Computed values

* Ca4Mg2Zn3 (space group #12): r2SCAN mean Bader charge on calcium atoms 1.21 e, mean Bader charge on magnesium atoms 0.34 e, mean Bader charge on zinc atoms -1.85 e